Simulation summary

* homogeneous gas reaction Ga(C$_2$H$_5$)$_3$ + CF$_3$ → Ga(C$_2$H$_4$)(C$_2$H$_5$)$_2$ + CHF$_3$ (abstraction route): transition-state theory with Eckart tunneling on ωB97M-V//ωB97X-D3(BJ) log10 k$_{HPL}$ at 100 °C (k in cm³/molecule/s) -16.7, log10 k$_{HPL}$ at 200 °C (k in cm³/molecule/s) -16.3, log10 k$_{HPL}$ at 300 °C (k in cm³/molecule/s) -16.0, log10 k$_{HPL}$ at 400 °C (k in cm³/molecule/s) -15.7
* the gas-phase silylation ZrCl4 + Si2Cl6 → Zr(SiCl3)Cl3 + SiCl4: transition-state theory with Eckart tunneling on r2SCAN-D4//ωB97X-D3(BJ) (remark: not checked against measurements) log10 k$_{HPL}$ at 100 °C (k in cm³/molecule/s) -41.7, log10 k$_{HPL}$ at 200 °C (k in cm³/molecule/s) -36.1, log10 k$_{HPL}$ at 300 °C (k in cm³/molecule/s) -32.4, log10 k$_{HPL}$ at 400 °C (k in cm³/molecule/s) -29.8
* the gas-phase ligand exchange In(C2H5)2F + Zn(C2H5)2 → In(C2H5)3 + Zn(C2H5)F: transition-state theory with Eckart tunneling on r2SCAN-D4//ωB97X-D3(BJ) (remark: not checked against measurements; part of the path wasn't followed, so the barrier may be higher; overstated, as the saddle lies below the reactants) log10 k$_{HPL}$ at 100 °C (k in cm³/molecule/s) -12.1, log10 k$_{HPL}$ at 200 °C (k in cm³/molecule/s) -11.7, log10 k$_{HPL}$ at 300 °C (k in cm³/molecule/s) -11.8, log10 k$_{HPL}$ at 400 °C (k in cm³/molecule/s) -12.3
* gas-phase reaction MoCl$_3$I + HI → MoCl$_2$I$_2$ + HCl: transition-state theory with Eckart tunneling on ωB97M-V//ωB97X-D3(BJ) (remark: this method missed its lab check on rates; part of the path wasn't followed, so the barrier may be higher) log10 k$_{HPL}$ at 100 °C (k in cm³/molecule/s) -20.9, log10 k$_{HPL}$ at 200 °C (k in cm³/molecule/s) -19.3, log10 k$_{HPL}$ at 300 °C (k in cm³/molecule/s) -18.3, log10 k$_{HPL}$ at 400 °C (k in cm³/molecule/s) -17.5